Simulation summary

At the r2SCAN+rVV10 with HSE06 band edges level, cubic PbS(111) on top of hexagonal CdS(0001)A (remark: this method missed its lab check) shows a conduction-band offset (PbS minus CdS) of -0.24 eV.
At the DFT-r2SCAN level, MgMn₂Au₄Al [P4/mmm] shows a V_zz at the Au nucleus of 2.34 ×10²¹ V/m² and an electric field gradient asymmetry η at the gold nucleus of 0.81.
At the r2SCAN+SOC level, hole-type charge carriers in LaAuSb₂ [P4/nmm] (remark: The undoped crystal's own electrons and holes change the coefficient by 10 μV/K or more up to 10²¹ per cm³ at 300 K, up to 10²¹ at 600 K and up to 10²¹ at 900 K, and the second set's often at heavier doping and lower temperature too. Those values, of which some even have their sign reversed, hang on the overlap, and on giving electrons and holes the same relaxation time. r2SCAN can close a real gap. HSE06 gives these bands no gap) shows an absolute Seebeck coefficient S(T = 600 K) at doping level N = 1e+18 cm⁻³ of -20 μV K⁻¹ and an absolute Seebeck coefficient S(T = 600 K) at doping level N = 1e+20 cm⁻³ of -22 μV K⁻¹.
According to DFT-r2SCAN, ZrRhAuZn [I-4m2] has a V_zz at the Au nucleus of -3.09 ×10²¹ V/m², an electric field gradient asymmetry η at the gold nucleus of 0.00, a magnitude of e²qQ/h at the Au site of 40.9 MHz and a frequency of the uppermost Au NQR line of 20.5 MHz.
At the G0W0 from r2SCAN level, pyrite-type OsS₂ (on the r2SCAN structure) shows a calculated smallest valence-to-conduction band separation at the same k-point of 0.56 eV.
According to DFT-r2SCAN, the Mössbauer signal from 193Ir nuclei in NbFeIrGa [F-43m] has a ΔE_Q(Ir) of -0.24 mm/s, a V_zz at the Ir nucleus of -1.53 ×10²¹ V/m² and an electric field gradient asymmetry η at the iridium nucleus of 0.00.
According to r2SCAN+rVV10 with HSE06 band edges, the O vacancy (VO) in Se₂O₅ [P2₁/c] (site 4e at 0.21 0.61 0.88) (remark: From another starting structure this defect rearranged the whole cell, so a lower form exists, its energies are upper limits, and its levels may be wrong) has a 0–0 transition energy for electron capture starting from charge state +2 of 3.53 eV.
At the r2SCAN+rVV10 with HSE06 band edges level, a Te interstitial (Teᵢ) in CdBeTe₂ [I-42d] shows a transition level (0/2-) above E_v of 2.11 eV and a transition level (0/2-) below E_c of 0.62 eV.
According to DFT-r2SCAN, Lu₂OsB₆ [Pbam] has a V_zz at the Os nucleus of 6.49 ×10²¹ V/m², an electric field gradient asymmetry η at the osmium nucleus of 0.80, a magnitude of e²qQ/h at the Os site of 135 MHz and a frequency of the uppermost Os NQR line of 74.4 MHz.
According to r2SCAN+rVV10, CsAuAl₂Br₈ [R-3] has a V_zz at the Au nucleus of -1.66 ×10²¹ V/m² and an electric field gradient asymmetry η at the gold nucleus of 0.00.
According to r2SCAN+rVV10 shifted to the HSE06 gap, Ca₅P₃ [I4/mcm] has a refractive index at 589 nm (E ⊥ c) of 3.35 and a refractive index n_c at 589 nm of 3.45.
At the r2SCAN+rVV10 level, Ra5IrBr5 [C2/m] shows a V_zz at the Ir nucleus of 36.0 ×10²¹ V/m², an electric field gradient asymmetry η at the iridium nucleus of 0.26, a magnitude of e²qQ/h at the Ir site of 709 MHz and a frequency of the uppermost Ir NQR line of 359 MHz.
At the DFT-r2SCAN level, moganite-type AlPO₄ [P2/c] (at 300 K) shows a frequency at 50% cumulative lattice thermal conductivity of 62 cm-1 and a frequency at 90% cumulative lattice thermal conductivity of 234 cm-1.
According to DFT-r2SCAN, BaBiRuO₆ [P312] has a Ba RMS displacement per axis at 0 K of 0.040 angstrom, a Bi RMS displacement per axis at 0 K of 0.030 angstrom, a Ru RMS displacement per axis at 0 K of 0.034 angstrom and an O RMS displacement per axis at 0 K of 0.060 angstrom.
At the HSE06+SOC level, CB electrons in GeAs₄Se₇ [P-3m1] shows a max. power factor/τ (Seebeck magnitude ≥ 100 μV/K, T = 300 K) of 2.2 ×10¹⁰ W/(m K² s).
At the DFT-r2SCAN level, Ba₂CoN₂ [I4/mmm] shows a per-atom electron population of the occupied Ba(5p) states of 6.0, a centre of gravity of the occupied Ba 5p states with respect to the top of the valence band of -12.32 eV, a per-atom electron population of the occupied Co(3d) states of 7.3, a centre of gravity of the occupied Co 3d states with respect to the top of the valence band of -2.78 eV, a per-atom electron population of the occupied N(2p) states of 4.6 and a centre of gravity of the occupied N 2p states with respect to the top of the valence band of -1.52 eV.
At the r2SCAN+rVV10 level, NaNpI₄ [C2/m] shows an E_hull of 43 meV per atom.
At the r2SCAN+rVV10 and r2SCAN level, GePO₃F [P2₁/c] shows a hole effective mass including the polaron correction of 9.9 m_0.
According to HSE06+SOC, W7MoSe16 [P-6m2] has a Seebeck coefficient S of the undoped material at 600 K of -41 μV K⁻¹ and a Seebeck coefficient S of the undoped material at 900 K of -46 μV K⁻¹.
According to r2SCAN+SOC, FeRuP [P4/nmm] has a magnetic anisotropy energy density of -1.06 MJ/m³ and a magnetocrystalline anisotropy energy of -0.24 meV per magnetic atom.
At the DFT-r2SCAN level, CuMg₃₀SnO₃₂ [P4/mmm] shows an E_form of -2.80 eV atom⁻¹.
At the DFT-HSE06 level, Fe₃(AsO₄)₂(O₂)₄ [P-1] shows a largest sphere-integrated Fe moment magnitude of 3.91 μB and a largest sphere-integrated O moment magnitude of 0.51 μB.
According to DFT-r2SCAN, a Cu dopant on a Si site (CuSi) in amorphous SiO₂ (mean over sites) (remark: the same calculation in HSE06 failed its lab check; a learned potential made the glass) has an acceptor level (0/-) above E_v of 1.66 eV and a double acceptor level (-/2-) above E_v of 4.37 eV.
At the DFT-r2SCAN level, DyBi₂O₄Br [P4/mmm] shows a hole effective mass including the polaron correction of 1.8 m_0.